First-principles data

| compound | symmetry | case | functional | computed smallest direct gap [eV] | observed |
|---|---|---|---|---|---|
| GeSiO4 | C2221 | - | SCAN | 5.112 | - |
| (11-20) AlN2Y surface | P3m1 | slab thickness = 3.4 Å | PBE0@PBE | 3.361 | - |
| (11-20) SeTe2Zn3 surface | P3m1 | slab thickness = 6.3 Å | GLLB-SC | 3.073 | - |
| (11-20) AlB2P3 surface | P3m1 | slab thickness = 3.4 Å | HSEsol | 2.269 | - |
| (11-20) Ge2SeSnTe2 surface | P3m1 | slab thickness = 6.3 Å | HSE06@PBE | 1.216 | - |
| ZnTe (zinc telluride) | - | (10-10)-cut slab, t ≈ 11 Å, outermost Te atoms replaced with S | GGA-PBEsol | 1.351 | - |
| alpha-SnO | P4/nmm | sheet, 1 layer | LDA (VWN) | 3.107 | bulk SnO (P4/nmm): smallest direct gap = 2.27 eV |
| CsI | - | (110) film, about 11 Å thick, with Tl for the outermost Cs | HSEsol | 3.592 | - |